DFT results

Crystal; Space group; Theory; Result
Sr2MgSbAs; Cmc2_1; r2SCAN+rVV10; "band gap pressure coefficient -28.6 meV/GPa; calculated bandgap volume deformation potential αV 1.15 eV; hydrostatic bulk modulus 40.1 GPa"
Ca3PdAg; P2_1/c; r2SCAN; "average Bader volume of Ca 17.3 Å^3; average Bader volume of Pd 42.7 Å^3; average Bader volume of Ag 46.0 Å^3"
Sc4Pt5Zn; P4/mmm; r2SCAN; "unscreened free-carrier plasma energy ħω_p 6.20 eV; smallest eigenvalue of the unscreened plasma frequency tensor 5.21 eV; energy of the lowest-lying plasmon 12.18 eV; −ε1/ε2 at 633 nm 0.71; total solar absorptance of an opaque surface 36 %; daylight transmission at 10 nm thickness 46 %"
Ba2FeCl6; P2_1/c; r2SCAN+U+rVV10; "EFG tensor eigenvalue Vzz for Ba 4.05 ×10²¹ V/m²; EFG asymmetry (Ba) 0.73; absolute value of eQV_zz/h at the barium nucleus 23.1 MHz; highest Ba NQR frequency 12.5 MHz; EFG tensor eigenvalue Vzz for Fe 17.5 ×10²¹ V/m²; EFG asymmetry (Fe) 0.17"